Simulation summary

Compound	Symmetry	Theory	Result
Sn3IrSr3	C2/m, monoclinic	r2SCAN	V_zz(Ir) 15.7 ×10²¹ V/m²; asymmetry parameter η of the Ir EFG tensor 0.23; size of the Ir NMR quadrupolar coupling C_Q 310 MHz; highest-frequency Ir NQR line 156 MHz
GaIn2Au	R3m, rhombohedral	r2SCAN	V_zz(Au) 9.34 ×10²¹ V/m²; asymmetry parameter η of the Au EFG tensor 0.00; size of the Au NMR quadrupolar coupling C_Q 124 MHz; highest-frequency Au NQR line 61.8 MHz
SrAu2In5	Immm	r2SCAN	V_zz(Au) -7.85 ×10²¹ V/m²; asymmetry parameter η of the Au EFG tensor 0.71
IrTiTe4	P2/m, monoclinic	r²SCAN+rVV10	V_zz(Ir) 13.2 ×10²¹ V/m²; asymmetry parameter η of the Ir EFG tensor 0.01
HgMnS4C4N4	I-4, tetragonal	r2SCAN	V_zz(Hg) 11.0 ×10²¹ V/m²; asymmetry parameter η of the Hg EFG tensor 0.00; size of the Hg NMR quadrupolar coupling C_Q 103 MHz; highest-frequency Hg NQR line 51.5 MHz
Al3AuV12	Pmmm, orthorhombic	r2SCAN	V_zz(Au) -1.95 ×10²¹ V/m²; asymmetry parameter η of the Au EFG tensor 0.98; size of the Au NMR quadrupolar coupling C_Q 25.8 MHz; highest-frequency Au NQR line 14.8 MHz
Cd2HgCs3Br9	P-3m1, trigonal	r²SCAN+rVV10	V_zz(Hg) -0.36 ×10²¹ V/m²; asymmetry parameter η of the Hg EFG tensor 0.00; size of the Hg NMR quadrupolar coupling C_Q 3.35 MHz; highest-frequency Hg NQR line 1.67 MHz
HfMoIr6	P4/mmm	r2SCAN	V_zz(Hf) -0.73 ×10²¹ V/m²; size of the Hf NMR quadrupolar coupling C_Q 59.6 MHz; highest-frequency Hf NQR line 12.8 MHz
Al2AuPd8	C2/m, monoclinic	r2SCAN	V_zz(Au) -4.70 ×10²¹ V/m²; asymmetry parameter η of the Au EFG tensor 0.74; size of the Au NMR quadrupolar coupling C_Q 62.1 MHz; highest-frequency Au NQR line 33.8 MHz
ScIrGaAl4	P4/mmm	r2SCAN	V_zz(Ir) 8.84 ×10²¹ V/m²; asymmetry parameter η of the Ir EFG tensor 0.00; size of the Ir NMR quadrupolar coupling C_Q 174 MHz; highest-frequency Ir NQR line 87.2 MHz
Au4Zn5	I4/mmm	r2SCAN	V_zz(Au) -1.24 ×10²¹ V/m²; asymmetry parameter η of the Au EFG tensor 0.93; size of the Au NMR quadrupolar coupling C_Q 16.4 MHz; highest-frequency Au NQR line 9.31 MHz
Y5PtTe4	I4/mmm	r²SCAN+rVV10	V_zz(Pt) 41.5 ×10²¹ V/m²; asymmetry parameter η of the Pt EFG tensor 0.00
Au2Ag6Pd3	P-1, triclinic	r2SCAN	V_zz(Au) -2.84 ×10²¹ V/m²; asymmetry parameter η of the Au EFG tensor 0.72; size of the Au NMR quadrupolar coupling C_Q 37.6 MHz; highest-frequency Au NQR line 20.4 MHz
Hg2Na3F8	C2/m, monoclinic	r2SCAN	V_zz(Hg) 11.0 ×10²¹ V/m²; asymmetry parameter η of the Hg EFG tensor 0.53; size of the Hg NMR quadrupolar coupling C_Q 103 MHz; highest-frequency Hg NQR line 53.9 MHz
ZnAu6La2	P-3m1, trigonal	r2SCAN	V_zz(Au) -9.70 ×10²¹ V/m²; asymmetry parameter η of the Au EFG tensor 0.54
Ba8PdPt2Au	P2/m	r2SCAN	V_zz(Pt) -6.09 ×10²¹ V/m²; asymmetry parameter η of the Pt EFG tensor 0.81
IrCaBa3O6	R-3c, rhombohedral	r2SCAN	V_zz(Ir) -28.2 ×10²¹ V/m²; asymmetry parameter η of the Ir EFG tensor 0.12; size of the Ir NMR quadrupolar coupling C_Q 556 MHz; highest-frequency Ir NQR line 279 MHz
Al7IrY2Ge4	P-42_1m, tetragonal	r2SCAN	V_zz(Ir) 15.1 ×10²¹ V/m²; asymmetry parameter η of the Ir EFG tensor 0.00; size of the Ir NMR quadrupolar coupling C_Q 298 MHz; highest-frequency Ir NQR line 149 MHz
HgVCl3	P-1	r²SCAN+U+rVV10	V_zz(Hg) -24.6 ×10²¹ V/m²; asymmetry parameter η of the Hg EFG tensor 0.53; size of the Hg NMR quadrupolar coupling C_Q 230 MHz; highest-frequency Hg NQR line 120 MHz
BaPt2Ge	Pmmn	r2SCAN	V_zz(Pt) 30.5 ×10²¹ V/m²; asymmetry parameter η of the Pt EFG tensor 0.15
AlPt2Sc	Pmmm, orthorhombic	r2SCAN	V_zz(Pt) 11.6 ×10²¹ V/m²; asymmetry parameter η of the Pt EFG tensor 0.99
Ir2RhZr	P4/mmm, tetragonal	r2SCAN	V_zz(Ir) -6.77 ×10²¹ V/m²; asymmetry parameter η of the Ir EFG tensor 0.47; size of the Ir NMR quadrupolar coupling C_Q 134 MHz; highest-frequency Ir NQR line 69.2 MHz
BiAuMg4	Pmc2_1, orthorhombic	r2SCAN	V_zz(Au) -15.1 ×10²¹ V/m²; asymmetry parameter η of the Au EFG tensor 0.62; size of the Au NMR quadrupolar coupling C_Q 200 MHz; highest-frequency Au NQR line 106 MHz
AuHf4C2N	R-3m, rhombohedral	r2SCAN	V_zz(Au) -45.6 ×10²¹ V/m²; asymmetry parameter η of the Au EFG tensor 0.00; size of the Au NMR quadrupolar coupling C_Q 603 MHz; highest-frequency Au NQR line 302 MHz